We ran SCAN+rVV10 on Ag4MoWO8 [F-43m] (remark: doubtful: the cell and its end members may not have kept one structure) and found that its energy of mixing ΔE_mix (reference states: Ag2MoO4 and Ag2WO4, both in space group Fd-3m) is 0.107 meV atom⁻¹.